Calculated properties

With r2SCAN on r2SCAN+rVV10 geometries, we obtain for an O atom (bonded to 2 Si of the surface) of adsorbed atomic O on Si$_{0.5}$Ge$_{0.5}$(100)-(2×1) slab whose dimer atoms each carry one H (at a coverage of 0.82/nm²) (remark: one random arrangement of the alloy; a bond of the surface opens) a Bader charge of O (ground state) of -1.65 e, a Bader charge of O (with the core hole, counting its charge) of -0.97 e and an adsorbate's gain of Bader electrons with the core hole (which overstates the charge transfer) of 0.33.

Calculations on an I atom (bonded to Si) of intact adsorbed SiH2I2 on (2×2) phase of fcc-site O on Ir(111) at 1/4 ML coverage (at a coverage of 0.98/nm²) with r2SCAN ΔSCF on r2SCAN+rVV10 geometries (remark: not checked against measurements; at best metastable, as a reacted form is lower) yield an initial-state part of the I 3d5/2 shift (relative to I bonded to Si in gaseous SiH2I2, after adding the adsorbate-free surface's work function) of -0.60 eV.

With RPBE at r2SCAN's lattice, we obtain for a complex of a B-on-Si substitution and a C-on-O substitution (BSi–CO) in α-quartz SiO$_{2}$ (charge +1, C1 symmetry, local vibrational mode: the 2nd highest of 4) (remark: its lab check passed, but had no case like this) a harmonic wavenumber of 1424 cm-1.

With r2SCAN meta-GGA, we obtain for Cu (Fm-3m) (in compression along [110], other stresses relaxed) a volume change (at 0.8% compressive strain) of -0.3 %, a volume change (at 2% compressive strain) of -0.7 %, a volume change (at 4% compressive strain) of -1.5 % and a volume change (at 6% compressive strain) of -2.4 %.

Calculations on gaseous Ru(allyl)2(cod) (name: bis(allyl)(1,5-cyclooctadiene)ruthenium) with PBE0-D3(BJ)//ωB97X-D3(BJ) (remark: not checked against measurements) yield a vertical ionization energy of 7.41 eV and an adiabatic ionization energy of 6.80 eV.

With PBE0-D3(BJ)//ωB97X-D3(BJ), we obtain for the reaction Ir(NH$_{2}$)$_{2}$(g) + e⁻ → Ir(NH$_{2}$)⁺(g) + NH$_{2}$(g) + 2e⁻ (remark: not checked against measurements) a thermochemical threshold energy at 0 K of 11.61 eV.

With transition-state theory on HSE06-D3(BJ)//r2SCAN+rVV10 with a CCSD(T) cluster correction, we obtain for the etch step (*Si)(*SiH)2SiF + HCl(g) → (*SiH)2SiClF + *SiH (HCl breaking the Si-Si back bond) on H-Si(110) surface with each top Si atom singly terminated (lateral cell size: 1.25 nm²) (remark: r2SCAN+rVV10 missed its lab check on barriers) a log10 of the rate of crossing the barrier in s⁻¹ (from the gas at 1 Torr, per free site, 25 °C) of -33.3, a log10 of the rate of crossing the barrier in s⁻¹ (from the gas at 1 Torr, per free site, 250 °C) of -17.8, a log10 of the rate of crossing the barrier in s⁻¹ (from the gas at 1 Torr, per free site, 600 °C) of -9.3, a log10 of the rate constant of crossing the barrier in s⁻¹ (from the adsorbed state, 25 °C) of -27.6 and a log10 of the rate constant of crossing the barrier in s⁻¹ (from the adsorbed state, 250 °C) of -10.7.

Calculations on dissociation of adsorbed HCl into Cl* and H* on Ru(0001) at a Cl precoverage of 7.9 nm⁻² (periodic surface cell of 1.02 square nanometres) with optB88-vdW//rev-vdW-DF2 (remark: the same calculation in rev-vdW-DF2 missed its lab check on clean surfaces' barriers) yield an activation barrier from the adsorbed reactant of 0.48 eV, a reverse activation barrier from the separately adsorbed products of 0.66 eV and an energy of the transition state relative to the gas-phase reactant of 0.27 eV.